First-principles data

When SrBaNBr (space group R3m) is calculated with vdW-DF2, the formation energy per atom is -1.53 eV atom⁻¹. We ran DFT-r2SCAN on RhLaGe (space group P-6m2) and found that its formation energy per atom is -0.92 eV atom⁻¹. When Cd4GeS5 (space group I4/mmm) is calculated with DFT-PBEsol, the formation energy per atom is -0.51 eV atom⁻¹. We ran SCAN+rVV10 on Ga4N3P (space group Cm) and found that its formation energy per atom is -0.39 eV atom⁻¹. We ran DFT-HSE06 on Ir2AgZn4 (space group Cmmm) (remark: doubtful: it includes the strain energy of another functional's geometry) and found that its formation energy per atom is -0.24 eV atom⁻¹. When wurtzite-derived Zn2PN3 is calculated with vdW-DF-cx (remark: doubtful: it includes the strain energy of another functional's geometry), the formation energy per atom is -0.49 eV atom⁻¹. When Ca2CdI2Br4 (space group C2/m) is calculated with DFT (LDA), the formation energy per atom is -1.89 eV atom⁻¹. When Al2Ag2S2TeSe (space group P1) is calculated with DFT-PBEsol, the formation energy per atom is -0.58 eV atom⁻¹.